DFT results

| Crystal | Case | Functional | Shortest bond from adsorbate O to surface Al [Å] | Longest Al-C bond length within the adsorbate [Å] | Longest C-C bond length within the adsorbate [Å] | Al-O bond length within the adsorbate [Å] | C-O bond length within the adsorbate [Å] | Al-N bond length within the adsorbate [Å] |
|---|---|---|---|---|---|---|---|---|
| Al(CH3CH(CH2)CH3)2(dmap) adsorbed on Al/Cu-terminated θ-CuAl2(101) | dmap: 1-dimethylamino-2-propoxide | rev-vdW-DF2 | 1.90 | 1.99 | 1.55 | 1.88 | 1.47 | 2.06 |